Calculated properties

According to r²SCAN, a Ga atom (neighbours O at 1.85, 1.87 and 1.93 Å; H at 1.57 Å; nearest metal Zn at 3.00 Å; 1.57 Å from the defect) at an O vacancy holding one H (charge -1; as H on metal; the missing O was bonded to 2 In, 1 Ga and 1 Zn; nearest metals In at 1.9 Å, Ga at 1.9 Å, Zn at 2.0 Å, In at 2.7 Å and Ga at 3.6 Å) in a-InGaZnO4 model prepared by cooling at 270 K/ps (remark: such values missed their lab check; a learned potential made the glass; it may ionize in a larger cell; metals trap two of the electrons, and in HSE06 such forms are almost never as stable as charge +1) has a nuclear quadrupole coupling constant C_Q of ⁷¹Ga of 21.6 MHz and a η (EFG) of 0.86.